We ran PET-MAD (a learned potential) on a Σ5(210) rhodium grain boundary with co-segregated interstitial sulfur (site 1) and interstitial boron (site 2) and found that its segregation energy per defect is -1.27 eV, its boundary energy is -1.15 J/m² and its excess volume is 1.46 Å. We ran r2SCAN (relaxing) on the S-decorated (10-14) grain boundary of Ru (interstitial site no. 1) and found that its segregation energy per defect is -2.70 eV, its excess volume is 0.565 Å and its specific resistance is 0.6131 fΩ m². We ran PET-MAD (a learned potential) on a (20-21) grain boundary in Ru with its roomy atom taken out, in a 2-fold cell and found that its segregation energy per defect is -0.149 eV, its boundary energy is 1.53 J/m² and its excess volume is 0.371 Å. We ran PET-MAD (a learned potential) on a 4-fold supercell of the Σ11(113) copper boundary with the compressed lattice site vacant and C at both the expanded lattice site and interstitial position 1 and found that its segregation energy per defect is -0.581 eV, its boundary energy is 0.133 J/m² and its excess volume is 0.625 Å.